At the MACE-MPA-0 (machine-learned potential) level, MgAl2ZrO6 [R32] shows a wavenumber of the lowest-lying optical phonon at the Brillouin zone centre (negative if imaginary) of -203.5 1/cm.

At the PET-OMat-S (machine-learned potential) level, Nb3VC2N2 [Cm] shows a wavenumber of the lowest-lying optical phonon at the Brillouin zone centre (negative if imaginary) of 170.4 1/cm.

According to PBE+D3(BJ), InGaO3 [R-3] (biaxially strained by +2% in the (0001) plane) has a wavenumber of the lowest-lying optical phonon at the Brillouin zone centre (negative if imaginary) of 126.4 1/cm.

According to PET-OMAD-S (machine-learned potential), Zr5HfCN5 [P3m1] has a wavenumber of the lowest-lying optical phonon at the Brillouin zone centre (negative if imaginary) of 81.65 1/cm.

At the PBE level, LiCuS [P6_3/mmc] ((0001) in-plane biaxial strain of +3%, no out-of-plane cell relaxation) shows a wavenumber of the lowest-lying optical phonon at the Brillouin zone centre (negative if imaginary) of 48.20 1/cm.

At the WC level, ruthenium dioxide [P4_2/mnm] (under an applied pressure of 6 GPa) shows a wavenumber of the lowest-lying optical phonon at the Brillouin zone centre (negative if imaginary) of 155.0 1/cm.

According to PBE, SbGaAs2 [R3m] has a wavenumber of the lowest-lying optical phonon at the Brillouin zone centre (negative if imaginary) of 28.93 1/cm.

At the EAM (force field) level, NiCu2Al [F-43m] (under an applied pressure of 3 GPa) shows a wavenumber of the lowest-lying optical phonon at the Brillouin zone centre (negative if imaginary) of 178.5 1/cm.

At the PBEsol level, Cs2GeI6 [Fm-3m] (-1.2% strain applied along the [110] axis) shows a wavenumber of the lowest-lying optical phonon at the Brillouin zone centre (negative if imaginary) of 13.73 1/cm.

At the PET-MAD-S 1.6 (machine-learned potential) level, GaAlAsSb [P3m1] (-1.5% biaxial strain in the (0001) plane) shows a wavenumber of the lowest-lying optical phonon at the Brillouin zone centre (negative if imaginary) of 57.73 1/cm.

At the LDA level, AlN [P63/mmc] shows a wavenumber of the lowest-lying optical phonon at the Brillouin zone centre (negative if imaginary) of -30.07 1/cm.

According to PBE, MgAg2Al [Fm-3m] has a wavenumber of the lowest-lying optical phonon at the Brillouin zone centre (negative if imaginary) of 89.43 1/cm.